Calculated properties

1. 5-layer stack of WS2 in AbA BcB CbC BaB AcA stacking, bottom-up stacking notation, uppercase anions: optB86b-vdW (remark: not checked against measurements) site-averaged electrostatic potential difference φ_2 − φ_1 (layers indexed bottom to top) -49.8 mV, site-averaged electrostatic potential difference φ_3 − φ_2 (layers indexed bottom to top) -0.5 mV, site-averaged electrostatic potential difference φ_4 − φ_3 (layers indexed bottom to top) -57.2 mV, site-averaged electrostatic potential difference φ_5 − φ_4 (layers indexed bottom to top) -64.4 mV
2. a 5-layer stack of BN in Ab Bc Ab Ba Ac stacking, sites lettered from the bottom, anions in capitals: DFT (LDA) (remark: not checked against measurements) site-averaged electrostatic potential difference φ_2 − φ_1 (layers indexed bottom to top) 157.6 mV, site-averaged electrostatic potential difference φ_3 − φ_2 (layers indexed bottom to top) -139.4 mV, site-averaged electrostatic potential difference φ_4 − φ_3 (layers indexed bottom to top) 0.1 mV, site-averaged electrostatic potential difference φ_5 − φ_4 (layers indexed bottom to top) 129.2 mV
3. a 4-layer stack of H-MoTe2 in AbA BcB AbA BcB stacking, sites lettered from the bottom, anions in capitals: DFT (LDA) (remark: not checked against measurements) site-averaged electrostatic potential difference φ_2 − φ_1 (layers indexed bottom to top) -48.7 mV, site-averaged electrostatic potential difference φ_3 − φ_2 (layers indexed bottom to top) 58.7 mV, site-averaged electrostatic potential difference φ_4 − φ_3 (layers indexed bottom to top) -75.4 mV
4. 5-layer stack of WSe2 in AbA CaC BcB CaC AbA stacking, bottom-up stacking notation, uppercase anions: rev-vdW-DF2 with spin-orbit coupling (remark: not checked against measurements) site-averaged electrostatic potential difference φ_2 − φ_1 (layers indexed bottom to top) 61.3 mV, site-averaged electrostatic potential difference φ_3 − φ_2 (layers indexed bottom to top) 51.5 mV, site-averaged electrostatic potential difference φ_4 − φ_3 (layers indexed bottom to top) -51.5 mV, site-averaged electrostatic potential difference φ_5 − φ_4 (layers indexed bottom to top) -61.3 mV
5. a 6-layer stack of InSe in AbbA BccB CaaC AbbA BccB CaaC stacking, sites lettered from the bottom, anions in capitals: HSE06 on r2SCAN+rVV10 geometries (remark: not checked against measurements; rough at this method's coarser settings) site-averaged electrostatic potential difference φ_2 − φ_1 (layers indexed bottom to top) 13.9 mV, site-averaged electrostatic potential difference φ_3 − φ_2 (layers indexed bottom to top) 1.7 mV, site-averaged electrostatic potential difference φ_4 − φ_3 (layers indexed bottom to top) 0.9 mV, site-averaged electrostatic potential difference φ_5 − φ_4 (layers indexed bottom to top) 0.3 mV, site-averaged electrostatic potential difference φ_6 − φ_5 (layers indexed bottom to top) -12.5 mV
6. a 4-layer stack of MoSe2 in AbA BcB CaC AbA stacking, sites lettered from the bottom, anions in capitals: r2SCAN+rVV10 (remark: not checked against measurements) site-averaged electrostatic potential difference φ_2 − φ_1 (layers indexed bottom to top) -40.6 mV, transferred electron density Δn from layer 1 (lower) to layer 2 (upper) 1.41 ×10¹² cm⁻², site-averaged electrostatic potential difference φ_3 − φ_2 (layers indexed bottom to top) -49.8 mV, transferred electron density Δn from layer 2 (lower) to layer 3 (upper) 1.51 ×10¹² cm⁻², site-averaged electrostatic potential difference φ_4 − φ_3 (layers indexed bottom to top) -55.6 mV, transferred electron density Δn from layer 3 (lower) to layer 4 (upper) 1.56 ×10¹² cm⁻²
7. stack of α-In2Se3-type Ga2Se3 (fourfold side down), α-In2Se3-type Ga2Se3 (fourfold side up) and α-In2Se3-type Ga2Se3 (fourfold side down) (bottom to top) in AbBcA BaCcB CaAbC stacking, bottom-up stacking notation, uppercase anions: HSE06 on r2SCAN+rVV10 geometries (remark: not checked against measurements) site-averaged electrostatic potential difference φ_2 − φ_1 (layers indexed bottom to top) 35.1 mV, site-averaged electrostatic potential difference φ_3 − φ_2 (layers indexed bottom to top) -19.8 mV
8. 4-layer MoS2 with AbA BcB CbC BaB stacking, bottom-up stacking notation, uppercase anions: HSE06 on r2SCAN+rVV10 geometries (remark: not checked against measurements) site-averaged electrostatic potential difference φ_2 − φ_1 (layers indexed bottom to top) -43.6 mV, site-averaged electrostatic potential difference φ_3 − φ_2 (layers indexed bottom to top) -0.7 mV, site-averaged electrostatic potential difference φ_4 − φ_3 (layers indexed bottom to top) -56.4 mV